Task: estimate the transition-state theory on r2SCAN+rVV10 result for the reaction SiH3CH3(g) → SiH2CH3* + H* (dissociative adsorption) at two top atoms that surface each other across a trough (bare Si and bare Si) on otherwise hydrogen-terminated Si(110) surface (1.25 nm² simulation cell) (remark: this method missed its lab check on barriers).
Answer: log10 of the rate of crossing the barrier in s⁻¹ (from the gas at 1 Torr, per free site, 400 °C) 2.7, log10 of the rate of crossing the barrier in s⁻¹ (from the gas at 1 Torr, per free site, 600 °C) 2.5, log10 of the rate of crossing the barrier in s⁻¹ (from the gas at 1 Torr, per free site, 800 °C) 2.4 and log10 of the rate of crossing the barrier in s⁻¹ (from the gas at 1 Torr, per free site, 1000 °C) 2.4